HISS run on an O vacancy with added N near the interface of amorphous ZrO2 on amorphous Al2O3, 0.1 Å into the amorphous Al2O3 from interface 1 (remark: one site in one model; includes a wider rearrangement of the stack; the same calculation in HSE06 missed its lab check) finished: ε(+1/-1) − E_VBM, a-ZrO2 = 3.13 eV